hydroxylated monoclinic HfO2(001), with 7.6 bridging OH per nm², reaction O-H* + (O)2Zr(C5H5)(NMe2)* → (O)3Zr(C5H5)* + HNMe2 (later ligand exchange; following O-H* + ZrCp(NMe2)3 → O-Zr(C5H5)(NMe2)2* + HNMe2 and then O-H* + O-Zr(C5H5)(NMe2)2* → (O)2Zr(C5H5)(NMe2)* + HNMe2; the grafted Zr is bonded to three O of the surface), 1.06 nm² cell
functional: r2SCAN+rVV10
transition-state Hirshfeld charge of the reacting oxygen atom: -0.39 e
transition-state Hirshfeld charge of the reacting hydrogen atom: 0.07 e
transition-state Hirshfeld charge of the reacting zirconium atom: 0.96 e
transition-state Hirshfeld charge of the reacting nitrogen atom: -0.21 e
E_HOMO − E_vac of the slab after the reaction step with any gaseous product removed: -5.88 eV

β-Ga2O3 (C2/m), Li on Ga's site next to Li on Ga's site, charge -1, spin 1/2, on the Ga site with 4 O at a mean 1.84 Å and the Ga site with 4 O at a mean 1.84 Å, about C2 symmetry, nucleus: O with 2 Ga at 1.84 to 1.94 Å and 1 Li at 1.91 Å, with the most spin, mean of 2 alike
functional: HSE06
p contribution to the site's PAW-sphere spin magnetisation: 0.415 electrons

regular O atom (as a self-trapping site) near the interface of amorphous HfO2 on amorphous InGaZn4O7, 3.7 Å into the amorphous HfO2 from interface 1, at a site bonded to 2 Hf, Fermi level at the VBM of amorphous InGaZn4O7
functional: HISS
remark: one site in one model; not checked against measurements
ΔE_f for charge +2 relative to the neutral site as built: -3.27 eV
ΔE_f for charge +1 relative to the neutral site as built: -1.63 eV
ΔE_f for charge 0 relative to the neutral site as built: 0.00 eV

interstitial hydrogen near the interface between HfSiO4 and Si(001), 3.7 Å into the Si from interface 1, the upper (001) face of Si against HfSiO4, bonded to 2 Si at charge +1, bonded to 1 Si at charge -1, Fermi level at the VBM of Si, against H2 molecules
functional: HISS
remark: one site in one model; its depth differs with its charge; not checked against measurements
E_form(q = +1): 0.61 eV
E_form(q = -1): 1.79 eV

2H-aluminum nitride, substitutional Ge impurity at the Al site next to a substitutional Zn impurity at the Al site, charge +1, spin 1/2, about C1 symmetry, nucleus: Zn with 4 N at 1.95 to 2.22 Å, part of the defect, 2.22 Å from the atom with the most spin
functional: DD-PBE0 on HSE06 geometries
remark: the isotropic part lacks core polarization
isotropic hyperfine coupling constant of ⁶⁷Zn: -52.4 MHz
⁶⁷Zn anisotropic hyperfine constant b (A∥ = a + 2b): 8.80 MHz

Pca2₁ Hf0.75Zr0.25O2 with 3.12% Ti on the cation sites, stress-free, one quasi-random Hf23Zr8TiO64 cell, uniform polarization reversal with the polar and spacer layers swapping roles
functional: r2SCAN
remark: not checked against measurements
ΔE between final and initial polarization states, E_final − E_initial, with dopants kept on their original sites: -0.7 meV per formula unit
spontaneous polarization P_s (half the switched charge along c): 51.6 μC/cm²

hydroxylated anatase TiO2(001), with 4.7 terminal OH per nm², C atom (bonded to 3 H and C) of intact adsorbed BuPO3H2, coverage 0.78 per nm²
functional: r2SCAN ΔSCF on r2SCAN+rVV10 geometries
remark: not checked against measurements; the real surface's full reconstruction is left out
core-level C 1s binding-energy shift (relative to C bonded to 3 H and C in gaseous BuPO3H2): -0.33 eV
initial-state part of the C 1s shift (relative to C bonded to 3 H and C in gaseous BuPO3H2): 0.59 eV
final-state (screening) part of the C 1s shift (relative to C bonded to 3 H and C in gaseous BuPO3H2): -0.92 eV

α-cristobalite SiO2(101) with 4.9 single silanols per nm², reaction O-InCl2* + Sb(SiMe3)3 → O-InCl(Sb(SiMe3)2)* + SiMe3Cl (ligand swap with a co-reactant; following O-H* + InCl3 → O-InCl2* + HCl; the grafted In is bonded to one O and one OH of the surface), 1.63 nm² cell
functional: ωB97M-V//r2SCAN+rVV10
remark: not checked against measurements
adsorption energy before reaction (negative if bound): -1.64 eV
ΔE_rxn from the separated reactants to the separated products: -1.33 eV
reaction energy from separated reactants to adsorbed products, before desorption: -1.99 eV
E_des (product): 0.65 eV

initially bare Ir(100), after adsorbing 10.2 N per nm², reaction N(g) → N(surface), 1.18 nm² cell
functional: rev-vdW-DF2//r2SCAN+rVV10
remark: r2SCAN+rVV10 missed its lab check; a rebuilt layer, which a real surface needn't reach
mean energy change of the reaction on going from zero to this coverage: -5.04 eV

the reaction Hf(MeCp)(CH3)* → Hf(MeCp)* + CH3* on Si-terminated HfSi(210) (axes b < c < a)
functional: harmonic transition-state theory on RPBE//rev-vdW-DF2
log10 of the forward rate coefficient in s⁻¹ at 200 °C: -1.4
log10 of the forward rate coefficient in s⁻¹ at 300 °C: 1.2
log10 of the forward rate coefficient in s⁻¹ at 400 °C: 3.0
base-10 logarithm of the per-site reverse rate constant in s⁻¹ at 300 °C and unit coverages: 10.3

β-Si3N4 (10-10) surface without adsorbates, surface N atom (bonded to 3 Si; 2.0 Å below the adsorbate-free surface's top heavy atom; one of 2 alike) beside intact adsorbed BCl3, coverage 0.76 per nm²
functional: PBEsol ΔSCF on r2SCAN+rVV10 geometries
remark: its lab check passed, but had no case like this; at best metastable, as a reacted form is lower; a bond of the surface opens
E_B(N 1s) (adsorbate-free surface E_vac = 0, calibrated to one experimental line): 403.37 eV
N 1s CLS relative to the substrate component: -0.29 eV

amorphous InZnO_x (In/Zn = 5/1), In atom (with a share of the trapped electrons; neighbours O at 2.14, 2.22, 2.27, 2.30 and 2.43 Å; nearest metal Zn at 2.68 Å; 1.85 Å from the defect) at an O vacancy (charge 0; the missing O was bonded to 1 In and 2 Zn; nearest metals Zn at 1.6 Å, Zn at 1.6 Å, In at 1.8 Å, In at 3.1 Å and In at 3.6 Å)
functional: r2SCAN
remark: such values missed their lab check, which had only other elements; a learned potential made the glass
¹¹⁵In C_Q: -250 MHz
electric field gradient asymmetry parameter: 0.23

[Rh(C2O4)(H2O)4]+ in aqueous media, octahedral, singlet, ligand bound by 2 carboxyl O; ligand, in any protonation state: oxalate
functional: B3LYP-D4/C-PCM with no outer waters
bond length r(O-H) at the H bearing the most positive charge: 0.975 Å
ZPE: 344.1 kJ mol⁻¹
coordination number of the Rh center: 6

wurtzite ZnO (P63mc), N on O's site next to a vacancy of O, charge +1, Cs symmetry, local vibrational mode: the 3rd highest of 3 found about its light atoms, mostly of atoms other than the defect's N, in a phonon gap
functional: RPBE at r2SCAN's lattice
remark: its lab check passed, but had no case like this
harmonic vibrational frequency: 276 cm-1

hexagonal gallium nitride, N on the Ga site, charge +3, Cs symmetry, local vibrational mode: the 5th highest of 6, mostly of atoms other than the defect's N, in a phonon gap
functional: r2SCAN
remark: its lab check passed, but had no case like this
harmonic vibrational frequency: 414 cm-1

silicon (100)-(2×1) with a single chlorine on each dimer atom, etch step (*Ge)(*Si)(*SiCl)SiCl + Cl(g) → (*Si)(*SiCl)SiCl2 + *Ge• (Cl• breaking the Si-Ge back bond, from the Si side; Ge in place of one of the site's Si neighbours), 1.18 nm² cell
functional: r2SCAN+rVV10
remark: without the halogen atom's spin-orbit coupling
ZPVE correction to the adsorption energy before reaction: 0.01 eV

gaseous Si(NMe2)2(OiPr), name: bis(dimethylamido)(isopropoxo)silicon
functional: G0W0@ωB97X-D3(BJ)//ωB97X-D3(BJ)
remark: not checked against measurements
binding energy of the occupied level numbered 19 from the HOMO, degenerate sets counted once: 20.2 eV
binding energy of the occupied level numbered 20 from the HOMO, degenerate sets counted once: 20.7 eV
binding energy of the occupied level numbered 21 from the HOMO, degenerate sets counted once: 20.9 eV
binding energy of the occupied level numbered 22 from the HOMO, degenerate sets counted once: 22.6 eV
binding energy of the occupied level numbered 23 from the HOMO, degenerate sets counted once: 22.9 eV
binding energy of the occupied level numbered 24 from the HOMO, degenerate sets counted once: 24.5 eV

amorphous InGaZnO4 (cooled at 3 K/ps), hydroxyl's O at interstitial H (charge -1; with two electrons trapped on metals)
functional: r2SCAN
remark: such values missed their lab check; a learned potential made the glass; some sites may ionize in a larger cell; some sites aren't minima in HSE06; most sites include a lasting rearrangement of the glass; most sites are probably less stable than at charge +1
unsigned ¹⁷O QCC (C_Q), avg. of 33 sites: 5.58 MHz
unsigned ¹⁷O QCC (C_Q), min. over 33 sites: 3.09 MHz
maximum absolute nuclear quadrupole coupling constant C_Q of oxygen-17 among 33 sites: 7.65 MHz
1σ spread in the magnitude of C_Q(¹⁷O) across 33 sites: 1.14 MHz
mean abs(C_Q) of ¹⁷O bonded to 1 Ga and 1 Zn (4 sites): 6.19 MHz
mean abs(C_Q) of ¹⁷O bonded to 2 In and 1 Zn (4 sites): 4.83 MHz

amorphous SiO2 between Ru(0001) electrodes with 1.1 more O per nm², Ru atom (bonded to 11 Ru at 2.64 to 2.73 Å and 1 Al at 2.77 Å; bonded to the added Al; 2.0 Å into the electrode from the electrode's outer plane) at Al on Ru's site (in the electrode's outer plane) in a stack
functional: r2SCAN ΔSCF
remark: atoms' shifts narrowly missed their lab check; one small model of the interface
E_B^F(Ru 3d, solid) − E_B^V(Ru 3d, RuO4 gas): -15.29 eV
Ru 3d XPS chemical shift from the mean line of the electrode interior in the defect-free stack: -0.16 eV

amorphous indium zinc oxide (1:3 In:Zn) with one O replaced by F, at an O site originally bonded to Zn at 1.95 Å, Zn at 1.98 Å, Zn at 2.01 Å, In at 2.22 Å
functional: HSE06
remark: a learned potential made the glass; not checked against measurements; one site in one model
Fermi level, counted upwards from the conduction band minimum, at which the ion takes two electrons and parts into a neutral O vacancy and a distant ion (charge +1): 0.66 eV

titanium disilicide (TiSi2) (Cmcm, #63), vacancy-mediated Ni diffusion, on Si's site, paired with a vacancy of Si, axes a < c < b
functional: PBEsol on r2SCAN geometries
remark: not checked against measurements
solute–vacancy binding energy (positive = attractive): -0.22 eV

the reaction Al(CH3CH(CH2)CH3)(Cp)* → Al(Cp)* + CH3CH(CH2)CH3* on Al-terminated Al3Ti(110)
functional: optB88-vdW//rev-vdW-DF2
remark: the same calculation in rev-vdW-DF2 missed its lab check; no saddle, as the path falls straight to the products
energy barrier of the proposed pathway from the adsorbed reactant: 0.20 eV

amorphous GaZnO_x (Ga/Zn = 5/1), O atom (bonded to 2 Ga and 2 Zn; 3.61 Å from the defect) at an O vacancy (charge +2; the missing O was bonded to 3 Ga; nearest metals Ga at 2.0 Å, Ga at 2.2 Å, Ga at 2.2 Å, Ga at 3.1 Å and Ga at 3.6 Å)
functional: LAK on r2SCAN geometries
remark: such values missed their lab check; a learned potential made the glass
¹⁷O C_Q: -2.54 MHz

GaAs (F-43m) at 6.25% Hf occupancy of the Ga site (1.4×10²¹ Hf atoms per cm³), periodic array of neutral dopants, at the undoped r2SCAN lattice, no spin-orbit coupling
functional: LAK on r2SCAN geometries
remark: not checked against measurements
L-valley offset from the conduction band edge in the undoped material: 0.276 eV
shift of the L-point conduction band valley relative to E_C after doping: -0.085 eV